Computed values

| formula | system | functional | remark | result |
|---|---|---|---|---|
| (101)-oriented alpha-cristobalite SiO<sub>2</sub> with a silanol number of 4.9 OH/nm2 (all single silanols) | reaction O-SiCl3* + H2O2 → O-SiCl2(OOH)* + HCl (co-reactant's ligand exchange; following O-H* + SiCl4 → O-SiCl3* + HCl; the grafted Si is bonded to one O of the surface), 1.63 nm² cell | transition-state theory on rev-vdW-DF2//r²SCAN+rVV10 | r2SCAN+rVV10 missed its lab check on barriers | common logarithm of the reaction rate in s⁻¹ per open site under 1 Torr of reactant gas at 100 °C -1.7; common logarithm of the reaction rate in s⁻¹ per open site under 1 Torr of reactant gas at 200 °C -1.5; common logarithm of the reaction rate in s⁻¹ per open site under 1 Torr of reactant gas at 300 °C -1.2; common logarithm of the reaction rate in s⁻¹ per open site under 1 Torr of reactant gas at 400 °C -1.1; log_10 k(100 °C) for barrier crossing by the adsorbed reactant (k in s⁻¹) 1.5; log_10 k(200 °C) for barrier crossing by the adsorbed reactant (k in s⁻¹) 3.4 |
| unpassivated Ge(111)-2×2 surface with germanium adatoms | reaction Si3H8(g) → Si2H5* + SiH3* (dissociative adsorption; Si2H5 goes to the Ge rest atom and SiH3 to the Ge adatom) at an adatom and the nearest rest atom (bare Ge and bare Ge), 1.66 nm² cell | transition-state theory on RPBE//r²SCAN+rVV10 | r2SCAN+rVV10 missed its lab check on barriers | common logarithm of the barrier-crossing frequency per free site, in s⁻¹, from the gas at 1 Torr and 300 °C -9.6; common logarithm of the barrier-crossing frequency per free site, in s⁻¹, from the gas at 1 Torr and 400 °C -8.0; common logarithm of the barrier-crossing frequency per free site, in s⁻¹, from the gas at 1 Torr and 500 °C -6.9 |
| Si(111), with one OH on each top Si atom | reaction O-H* + AlMe3 → O-AlMe2* + CH4 (first ligand exchange), 1.15 nm² cell | transition-state theory on r²SCAN+rVV10 | this method missed its lab check on barriers | common logarithm of the reaction rate in s⁻¹ per open site under 1 Torr of reactant gas at 400 °C 4.5; log_10 k(100 °C) for barrier crossing by the adsorbed reactant (k in s⁻¹) 7.6; log_10 k(200 °C) for barrier crossing by the adsorbed reactant (k in s⁻¹) 8.7; log_10 k(300 °C) for barrier crossing by the adsorbed reactant (k in s⁻¹) 9.4; log_10 k(400 °C) for barrier crossing by the adsorbed reactant (k in s⁻¹) 9.9 |